Calculated properties

Compound  Space group  System  Theory  Remark  Result
MgCdZn₂O₄  Cm  +3% strain applied along the [010] axis  PBEsol  -  strain-induced change in total energy 3.248 meV atom⁻¹; σ (uniaxial, tension positive) 2.744 GPa
HfZr₂TiO₈  C222  -3% strain applied along the [100] axis  MACE-MPA-0 (machine-learned potential)  -  strain-induced change in total energy 5.104 meV atom⁻¹; σ (uniaxial, tension positive) -3.880 GPa
Ga₅As₃Sb₂  R3m  (0001) in-plane biaxial strain of +1%, no out-of-plane cell relaxation  SevenNet-0 (machine-learned potential)  -  strain-induced change in total energy 1.661 meV atom⁻¹; average in-plane stress (σ_xx + σ_yy)/2 (tensile > 0) 1.001 GPa
In₃Ga₂AlP₆  Cm  +1% strain applied along the [100] axis  PET-MAD-S 1.6+D3(BJ) (machine-learned potential)  -  strain-induced change in total energy 0.859 meV atom⁻¹; σ (uniaxial, tension positive) 1.217 GPa
alpha-cristobalite SiO₂  P4₁2₁2  -0.5% strain applied along the [001] axis  Vashishta (force field)  -  strain-induced change in total energy 0.037 meV atom⁻¹; σ (uniaxial, tension positive) -0.169 GPa
Ge₂SbGaTe₅  P3m1  +2% isotropic strain within the (0001) plane  vdW-DF-C09  -  strain-induced change in total energy 4.971 meV atom⁻¹; average in-plane stress (σ_xx + σ_yy)/2 (tensile > 0) 1.419 GPa
Mg₂SiO₄  Fd-3m  -2.4% strain along the [110] axis, no transverse cell relaxation  MACE-MPA-0+D3(BJ) (machine-learned potential)  -  strain-induced change in total energy 6.049 meV atom⁻¹; σ (uniaxial, tension positive) -8.741 GPa
SnSi₂Ge₃  Imm2  +1.2% isotropic strain within the (001) plane  PBE  -  strain-induced change in total energy 2.425 meV atom⁻¹; average in-plane stress (σ_xx + σ_yy)/2 (tensile > 0) 1.359 GPa
HfZrTi₂O₈  C222  -1.5% isotropic strain within the (001) plane  PBEsol+U  -  strain-induced change in total energy 3.528 meV atom⁻¹; average in-plane stress (σ_xx + σ_yy)/2 (tensile > 0) -2.960 GPa
AgInSe2  P4/nmm  -3% biaxial strain in the (001) plane  PET-OMAD-S (machine-learned potential)  -  strain-induced change in total energy 9.782 meV atom⁻¹; average in-plane stress (σ_xx + σ_yy)/2 (tensile > 0) -1.478 GPa
Ba₃ZrTi₂O₉  P4mm  -3.6% isotropic strain within the (001) plane  CHGNet 0.3.0 (machine-learned potential)  -  strain-induced change in total energy 14.32 meV atom⁻¹; average in-plane stress (σ_xx + σ_yy)/2 (tensile > 0) -2.994 GPa
CuPt-ordered In2PAs  R3m  -2% biaxial strain in the (0001) plane  PET-OMat-S (machine-learned potential)  -  strain-induced change in total energy 8.225 meV atom⁻¹; average in-plane stress (σ_xx + σ_yy)/2 (tensile > 0) -2.428 GPa
rock-salt KF  -  +2% strain along the [001] axis, no transverse cell relaxation  revPBE+D3(BJ)  -  strain-induced change in total energy 1.533 meV atom⁻¹; σ (uniaxial, tension positive) 1.254 GPa
TiSiC2  P63mc  -1.5% biaxial strain in the (0001) plane  PET-MAD-S 1.6 (machine-learned potential)  -  strain-induced change in total energy 7.021 meV atom⁻¹; average in-plane stress (σ_xx + σ_yy)/2 (tensile > 0) -6.539 GPa
hexagonal ZnSe  -  +1% isotropic strain within the (0001) plane  Stillinger-Weber (force field)  -  strain-induced change in total energy 1.575 meV atom⁻¹; average in-plane stress (σ_xx + σ_yy)/2 (tensile > 0) 1.133 GPa
Bi6TeSe5  P3m1  +2% biaxial strain in the (0001) plane  PBE+D3(BJ)  -  strain-induced change in total energy 5.346 meV atom⁻¹; average in-plane stress (σ_xx + σ_yy)/2 (tensile > 0) 1.421 GPa
Ga2PAs  Cm  +4.5% biaxial strain in the (001) plane  PET-OMAD-S (machine-learned potential)  -  strain-induced change in total energy 32.42 meV atom⁻¹; average in-plane stress (σ_xx + σ_yy)/2 (tensile > 0) 5.131 GPa
MoS₂  -  2D slab, +1% equibiaxial in-plane strain  PBE  -  strain-induced change in total energy 2.795 meV atom⁻¹; average in-plane stress (tensile positive) 1.587 N/m
Na2SO  P31m  +1% biaxial strain in the (0001) plane  MACE-MPA-0 (machine-learned potential)  -  strain-induced change in total energy 0.779 meV atom⁻¹; average in-plane stress (σ_xx + σ_yy)/2 (tensile > 0) 0.682 GPa
Mg₁₄AgSb  P-6m2  -2% strain applied along the [0001] axis  PBEsol  doubtful  strain-induced change in total energy 2.254 meV atom⁻¹
alpha-PtO₂  P6₃mc  -3% strain applied along the [1-100] axis  PBE+D3(BJ)  -  strain-induced change in total energy 10.59 meV atom⁻¹; σ (uniaxial, tension positive) -8.983 GPa
Ru₃Rh₂Al₅  P4/mmm  (100) in-plane biaxial strain of +2%, no out-of-plane cell relaxation  vdW-DF-cx  doubtful: it includes the strain energy of another functional's geometry  strain-induced change in total energy 10.96 meV atom⁻¹
Ag₂HfMoF₁₂  Cmmm  +2% strain along the [010] axis, no transverse cell relaxation  rev-vdW-DF2  -  strain-induced change in total energy 0.168 meV atom⁻¹; σ (uniaxial, tension positive) 0.300 GPa
Cd2HgS2Se  P3m1  +1.6% biaxial strain in the (0001) plane, other dimensions held  Stillinger-Weber (force field)  -  strain-induced change in total energy 5.904 meV atom⁻¹; average in-plane stress (σ_xx + σ_yy)/2 (tensile > 0) 2.216 GPa
YFe₅  P6/mmm  -3% isotropic strain within the (0001) plane  PBEsol  doubtful  strain-induced change in total energy 23.27 meV atom⁻¹
Ga6AlN7  C2/m  +0.5% biaxial strain in the (100) plane  PBE  -  strain-induced change in total energy 0.545 meV atom⁻¹; average in-plane stress (σ_xx + σ_yy)/2 (tensile > 0) 1.784 GPa
cubic CsPbF₃  Pm-3m  +1% strain applied along the [111] axis  PBE  -  strain-induced change in total energy 0.165 meV atom⁻¹; σ (uniaxial, tension positive) 0.309 GPa
InGa2AlSb4  R3m  +2% biaxial strain in the (11-20) plane, other dimensions held  PBE  -  strain-induced change in total energy 7.549 meV atom⁻¹; average in-plane stress (σ_xx + σ_yy)/2 (tensile > 0) 1.894 GPa
WMoAl₁₀  P312  -1% isotropic strain within the (10-10) plane  EAM (force field)  -  strain-induced change in total energy 1.053 meV atom⁻¹; average in-plane stress (σ_xx + σ_yy)/2 (tensile > 0) -1.021 GPa
Ag₃Au₅  I4/mmm  (110) in-plane biaxial strain of +2%, no out-of-plane cell relaxation  PBE  -  strain-induced change in total energy 12.40 meV atom⁻¹; average in-plane stress (σ_xx + σ_yy)/2 (tensile > 0) 5.157 GPa
PbSrTi₂O₆  Fm-3m  +2% strain applied along the [001] axis  PET-MAD-S 1.6+D3(BJ) (machine-learned potential)  -  strain-induced change in total energy 3.705 meV atom⁻¹; σ (uniaxial, tension positive) 4.840 GPa
AlBNP  P-6m2  -3% strain applied along the [11-20] axis  LDA  -  strain-induced change in total energy 15.91 meV atom⁻¹; σ (uniaxial, tension positive) -12.15 GPa